Computed values

r²SCAN+SOC predicts that sodium orthotellurate (No. 148) has a hole-band spin splitting of 0.00 meV, a valence-band spin-splitting coefficient α of 0.00 eV Å, a spin-splitting energy ΔE (CB) of 0.00 meV and a conduction-band spin-splitting constant α of 0.00 eV Å.
r²SCAN+SOC predicts that thallium selenoiodide (No. 128) has a hole-band spin splitting of 0.00 meV, a valence-band spin-splitting coefficient α of 0.00 eV Å, a spin-splitting energy ΔE (CB) of 0.00 meV and a conduction-band spin-splitting constant α of 0.00 eV Å.
r²SCAN+SOC gives C30H32N6O2 (No. 2) a hole-band spin splitting of 0.00 meV, a valence-band spin-splitting coefficient α of 0.00 eV Å, a spin-splitting energy ΔE (CB) of 0.00 meV and a conduction-band spin-splitting constant α of 0.00 eV Å.
r²SCAN+SOC gives KSnBrF2 (No. 11) a hole-band spin splitting of 0.00 meV, a valence-band spin-splitting coefficient α of 0.00 eV Å, a spin-splitting energy ΔE (CB) of 0.00 meV and a conduction-band spin-splitting constant α of 0.00 eV Å.
r²SCAN+SOC predicts that Bi2TiO5 (Cmc21) has a hole-band spin splitting of 1 meV, a spin-splitting energy ΔE (CB) of 70 meV and a conduction-band spin-splitting constant α of 0.53 eV Å.
r²SCAN+SOC gives Hg2(CN2)Cl2 (P21/c) a hole-band spin splitting of 0.00 meV, a valence-band spin-splitting coefficient α of 0.00 eV Å, a spin-splitting energy ΔE (CB) of 0.00 meV and a conduction-band spin-splitting constant α of 0.00 eV Å.
r²SCAN+SOC gives NH4Mg(HSO4)(SO4)·2H2O (No. 2) a hole-band spin splitting of 0.00 meV, a valence-band spin-splitting coefficient α of 0.00 eV Å, a spin-splitting energy ΔE (CB) of 0.00 meV and a conduction-band spin-splitting constant α of 0.00 eV Å.
r²SCAN+SOC predicts that Sr4BiTe2Br (I4/mmm) has a hole-band spin splitting of 0.00 meV, a valence-band spin-splitting coefficient α of 0.00 eV Å, a spin-splitting energy ΔE (CB) of 0.00 meV and a conduction-band spin-splitting constant α of 0.00 eV Å.
r²SCAN+SOC predicts that C11H12Cl2 (P-1) has a hole-band spin splitting of 0.00 meV, a valence-band spin-splitting coefficient α of 0.00 eV Å, a spin-splitting energy ΔE (CB) of 0.00 meV and a conduction-band spin-splitting constant α of 0.00 eV Å.
r²SCAN+SOC predicts that LiP7 (No. 142) has a hole-band spin splitting of 0.00 meV, a valence-band spin-splitting coefficient α of 0.00 eV Å, a spin-splitting energy ΔE (CB) of 0.00 meV and a conduction-band spin-splitting constant α of 0.00 eV Å.
r²SCAN+SOC predicts that IrAsS (Pmn21) has a hole-band spin splitting of 110 meV and a spin-splitting energy ΔE (CB) of 0.00 meV.
r²SCAN+SOC gives PdTeO3 (No. 11) a hole-band spin splitting of 0.00 meV, a valence-band spin-splitting coefficient α of 0.00 eV Å, a spin-splitting energy ΔE (CB) of 0.00 meV and a conduction-band spin-splitting constant α of 0.00 eV Å.
r²SCAN+SOC predicts that RbNaMg2Sb2 (No. 99) has a hole-band spin splitting of 0.00 meV, a spin-splitting energy ΔE (CB) of 0.00 meV and a conduction-band spin-splitting constant α of 0.21 eV Å.
r²SCAN+SOC predicts that CaSiF6·2H2O (P21/c) has a hole-band spin splitting of 0.00 meV, a valence-band spin-splitting coefficient α of 0.00 eV Å, a spin-splitting energy ΔE (CB) of 0.00 meV and a conduction-band spin-splitting constant α of 0.00 eV Å.
r²SCAN+SOC predicts that BaZrH2Cl8 (No. 2) has a hole-band spin splitting of 0.00 meV, a valence-band spin-splitting coefficient α of 0.00 eV Å, a spin-splitting energy ΔE (CB) of 0.00 meV and a conduction-band spin-splitting constant α of 0.00 eV Å.
r²SCAN+SOC predicts that Cs3La(N3)6 (No. 2) has a hole-band spin splitting of 0.00 meV, a valence-band spin-splitting coefficient α of 0.00 eV Å, a spin-splitting energy ΔE (CB) of 0.00 meV and a conduction-band spin-splitting constant α of 0.00 eV Å.
r²SCAN+SOC predicts that K7O2Cl3 (I4/mmm) has a hole-band spin splitting of 0.00 meV, a valence-band spin-splitting coefficient α of 0.00 eV Å, a spin-splitting energy ΔE (CB) of 0.00 meV and a conduction-band spin-splitting constant α of 0.00 eV Å.
r²SCAN+SOC gives In2HfTeO8 (No. 65) a hole-band spin splitting of 0.00 meV, a valence-band spin-splitting coefficient α of 0.00 eV Å, a spin-splitting energy ΔE (CB) of 0.00 meV and a conduction-band spin-splitting constant α of 0.00 eV Å.
r²SCAN+SOC gives Na2LiTaS4 (No. 111) a hole-band spin splitting of 0.00 meV, a spin-splitting energy ΔE (CB) of 0.00 meV and a conduction-band spin-splitting constant α of 0.07 eV Å.
r²SCAN+SOC predicts that K2Ta4O11 (No. 167) has a hole-band spin splitting of 0.00 meV, a valence-band spin-splitting coefficient α of 0.00 eV Å, a spin-splitting energy ΔE (CB) of 0.00 meV and a conduction-band spin-splitting constant α of 0.00 eV Å.
r²SCAN+SOC predicts that TeSe5 (C2) has a hole-band spin splitting of 230 meV and a spin-splitting energy ΔE (CB) of 6 meV.
r²SCAN+SOC predicts that C10H6Br4Cl2HgN2 (No. 117) has a hole-band spin splitting of 19 meV, a valence-band spin-splitting coefficient α of 0.10 eV Å and a spin-splitting energy ΔE (CB) of 0.00 meV.
r²SCAN+SOC predicts that Hf2ON2 (P1) has a hole-band spin splitting of 15 meV and a spin-splitting energy ΔE (CB) of 0.00 meV.
r²SCAN+SOC gives ZnAlF5 (No. 15) a hole-band spin splitting of 0.00 meV, a valence-band spin-splitting coefficient α of 0.00 eV Å, a spin-splitting energy ΔE (CB) of 0.00 meV and a conduction-band spin-splitting constant α of 0.00 eV Å.
r²SCAN+SOC gives BaSrB2O5 (No. 14) a hole-band spin splitting of 0.00 meV, a valence-band spin-splitting coefficient α of 0.00 eV Å, a spin-splitting energy ΔE (CB) of 0.00 meV and a conduction-band spin-splitting constant α of 0.00 eV Å.
r²SCAN+SOC predicts that CaSnCl4 (No. 12) has a hole-band spin splitting of 0.00 meV, a valence-band spin-splitting coefficient α of 0.00 eV Å, a spin-splitting energy ΔE (CB) of 0.00 meV and a conduction-band spin-splitting constant α of 0.00 eV Å.
r²SCAN+SOC gives C11H15NO (No. 2) a hole-band spin splitting of 0.00 meV, a valence-band spin-splitting coefficient α of 0.00 eV Å, a spin-splitting energy ΔE (CB) of 0.00 meV and a conduction-band spin-splitting constant α of 0.00 eV Å.
r²SCAN+SOC predicts that SrNbH5 (No. 58) has a hole-band spin splitting of 0.00 meV, a valence-band spin-splitting coefficient α of 0.00 eV Å, a spin-splitting energy ΔE (CB) of 0.00 meV and a conduction-band spin-splitting constant α of 0.00 eV Å.
r²SCAN+SOC predicts that Re2OF8 (No. 12) has a hole-band spin splitting of 0.00 meV, a valence-band spin-splitting coefficient α of 0.00 eV Å, a spin-splitting energy ΔE (CB) of 0.00 meV and a conduction-band spin-splitting constant α of 0.00 eV Å.
r²SCAN+SOC predicts that AcScGeO5 (No. 15) has a hole-band spin splitting of 0.00 meV, a valence-band spin-splitting coefficient α of 0.00 eV Å, a spin-splitting energy ΔE (CB) of 0.00 meV and a conduction-band spin-splitting constant α of 0.00 eV Å.
r²SCAN+SOC gives scandium(III) telluride (No. 2) a hole-band spin splitting of 0.00 meV, a valence-band spin-splitting coefficient α of 0.00 eV Å, a spin-splitting energy ΔE (CB) of 0.00 meV and a conduction-band spin-splitting constant α of 0.00 eV Å.
r²SCAN+SOC gives rubidium lithium molybdate (No. 9) a hole-band spin splitting of 0.00 meV and a spin-splitting energy ΔE (CB) of 22 meV.